[HSEsol] monoclinic GeSi7 (Pm): calculated smallest direct gap = 0.905 eV